Calculated properties

1. CuLaTe2 (P2/m): r²SCAN+rVV10 mean atoms-in-molecules (AIM) charge on La 1.67 e, mean atoms-in-molecules (AIM) charge on Cu 0.18 e, mean atoms-in-molecules (AIM) charge on Te -0.93 e
2. VMnSi4 (C2/m): r²SCAN mean atoms-in-molecules (AIM) charge on V 0.83 e, mean atoms-in-molecules (AIM) charge on Mn 0.06 e, mean atoms-in-molecules (AIM) charge on Si -0.22 e
3. BaIrO6Sr2 (P21/c): r²SCAN mean atoms-in-molecules (AIM) charge on Ba 1.56 e, mean atoms-in-molecules (AIM) charge on Sr 1.62 e, mean atoms-in-molecules (AIM) charge on Ir 2.30 e, mean atoms-in-molecules (AIM) charge on O -1.18 e
4. K2TbYTe4 (P2/m): r²SCAN+rVV10 mean atoms-in-molecules (AIM) charge on K 0.79 e, mean atoms-in-molecules (AIM) charge on Tb 1.79 e, mean atoms-in-molecules (AIM) charge on Y 1.89 e, mean atoms-in-molecules (AIM) charge on Te -1.32 e
5. MgNi4Si2 (I4/mcm): r²SCAN mean atoms-in-molecules (AIM) charge on Mg 1.62 e, mean atoms-in-molecules (AIM) charge on Ni -0.57 e, mean atoms-in-molecules (AIM) charge on Si 0.33 e
6. CoPtSb6 (C2/m): r²SCAN+rVV10 mean atoms-in-molecules (AIM) charge on Co -0.18 e, mean atoms-in-molecules (AIM) charge on Pt -0.90 e, mean atoms-in-molecules (AIM) charge on Sb 0.18 e
7. CuFe2Ge2 (Pmma): r²SCAN mean atoms-in-molecules (AIM) charge on Fe 0.20 e, mean atoms-in-molecules (AIM) charge on Cu -0.04 e, mean atoms-in-molecules (AIM) charge on Ge -0.18 e
8. 6H-cesium nickel fluoride: r²SCAN+U mean atoms-in-molecules (AIM) charge on Cs 0.92 e, mean atoms-in-molecules (AIM) charge on Ni 1.48 e, mean atoms-in-molecules (AIM) charge on F -0.80 e
9. K2NaPaSe4 (P2/m): r²SCAN+rVV10 mean atoms-in-molecules (AIM) charge on K 0.80 e, mean atoms-in-molecules (AIM) charge on Na 0.86 e, mean atoms-in-molecules (AIM) charge on Pa 2.18 e, mean atoms-in-molecules (AIM) charge on Se -1.16 e
10. Br3KNi (Pnma): r²SCAN+U+rVV10 mean atoms-in-molecules (AIM) charge on K 0.84 e, mean atoms-in-molecules (AIM) charge on Ni 1.03 e, mean atoms-in-molecules (AIM) charge on Br -0.62 e
11. BiLa2O5 (P21/c): r²SCAN mean atoms-in-molecules (AIM) charge on La 2.16 e, mean atoms-in-molecules (AIM) charge on Bi 2.10 e, mean atoms-in-molecules (AIM) charge on O -1.28 e
12. AlNaS4Si (Cmcm): r²SCAN mean atoms-in-molecules (AIM) charge on Na 0.87 e, mean atoms-in-molecules (AIM) charge on Al 2.35 e, mean atoms-in-molecules (AIM) charge on Si 2.71 e, mean atoms-in-molecules (AIM) charge on S -1.48 e